First-principles data

interstitial O near the interface of SiO2 on Si3N4, 3.2 Å into the amorphous Si3N4 from interface 1, bonded to 2 Si at charge 0, bonded to 2 Si at charge -2 by TASK (remark: one site in one model; shallow levels aren't counted; probably a metastable form) -> equilibrium charge state at EF = EC in a-Si₃N₄ -2 e
*CH₂OH → *CH₂ + *OH on the Si-terminated (112) facet of tetragonal-phase MoSi₂ by optB88-vdW//rev-vdW-DF2 (remark: the same calculation in rev-vdW-DF2 missed its lab check) -> reaction barrier measured from the adsorbed reactant 0.88 eV
SiCl₄/α-quartz SiO₂(0001) (bare, Si–O–Si-terminated), adsorbed as the whole molecule, 0.70 per square nanometre by r²SCAN+rVV10 -> Bader charge on the adsorbate (net, positive for electron loss) 0.01 e, vacuum energy level shift on adsorption 0.00 eV
2×1-reconstructed Si(100) with both atoms of each dimer terminated by one H apiece, reaction Si-H* + EtOH → Si-OEt* + H2 (EtOH = ethanol), 1.18 nm² surface unit cell by ωB97M-V//r²SCAN+rVV10 (remark: not checked against measurements) -> energy of the adsorbed products relative to the separated reactants -0.87 eV, reaction energy including product desorption, relative to the separated reactants -0.79 eV, byproduct desorption energy, E_des 0.08 eV
Si vacancy with added 3 H near the interface of HfO2/SiO2 on Si0.75Ge0.25(001) strained to Si, 3.1 Å into Si₀.₇₅Ge₀.₂₅ from interface 1 (top (001) face of Si₀.₇₅Ge₀.₂₅, in contact with SiO₂) by TASK (remark: one site in one model; one charge is only metastable; the same calculation in HSE06 missed its lab check) -> trap energy ET − EV for the +1/0 transition, with respect to the Si₀.₇₅Ge₀.₂₅ valence band -0.07 eV
RhI* dissociation to Rh* and I* on the Rh(111) surface by rev-vdW-DF2 (remark: this method missed its lab check) -> reaction barrier measured from the adsorbed reactant 0.17 eV
gas-phase dissociative electron attachment e⁻ + InMe2(OH) → InMe(OH)⁻ + CH3 by PBE0-D3(BJ)//ωB97X-D3(BJ) (remark: not checked against measurements) -> Eth (thermochemical, 0 K) 0.98 eV
Σ5 (210)[001] symmetric tilt grain boundary in rock-salt ZrN by PBEsol + Landauer transport (remark: the same calculation in r2SCAN missed its lab check on pure metals' clean boundaries) -> area-normalized resistance 1.46 fΩ m², mean electron reflectivity 61.9 %, G/A (Landauer) 0.4224 ×10¹⁵ S/m²
O-vacancy defect near the interface of an amorphous SiO₂ film on amorphous InGaZnO₄ (model #2), 6.6 Å into the amorphous InGaZnO4 from interface 1, total charge +2, reaction: H in the O vacancy + H on a nearby anion → the vacancy + H2 by r²SCAN + transition-state theory with a kT/h prefactor (remark: one path at one site in one model; the reactants have a lower arrangement; not checked against measurements) -> log10 of the forward rate constant (s⁻¹) from the ZPE-corrected barrier at 125 °C -2.1, log10 of the forward rate constant (s⁻¹) from the ZPE-corrected barrier at 400 °C 4.3
a 5-atom Rh cluster on bare α-Al2O3(0001), lowest form found, unreacted with the surface by r²SCAN+rVV10 (remark: this method missed its lab check; the flat form isn't level) -> energy released per atom when isolated adatoms aggregate into the cluster (positive if exothermic) 1.54 eV, E_(N−1) + E1 − EN (adsorbed clusters and isolated adatom) 2.14 eV, ΔE per atom relative to bulk metal 2.14 eV, Eb/n relative to isolated gas-phase atoms (positive = bound) 3.65 eV, E_3 + E_2 − EN (adsorbed clusters, N the total number of atoms) 3.15 eV
freestanding HfO₂ membrane with (111) faces and 5 cation layers, derived from the polar oIII polymorph (Pca2_1), polar axis: c, cell: 1x2 (90 Å²), positive face: F⁻ added, negative face: F replaces O, 3 of each per cell by r²SCAN+rVV10 (remark: not checked against measurements) -> energy of the parent bulk crystal relative to the bulk monoclinic (P21/c) phase 44.8 meV per cation, difference in vacuum energy level, positively poled face minus negatively poled face 0.72 eV, ionisation energy minus that of the adsorbate-free film (taken from the bulk valence band edge, mean of both sides) -0.40 eV
adsorbed SiIOCH(CH₂N(CH₃)₂)(CH₃) on δ-Ni₂Si(100) (Ni termination, lattice parameters b < a < c) by optB88-vdW//rev-vdW-DF2 (remark: the same calculation in rev-vdW-DF2 missed its lab check) -> formation energy (against CH4(g), NH3(g), H2O(g), SiH4(g), HI(g) and H2(g)) 0.14 eV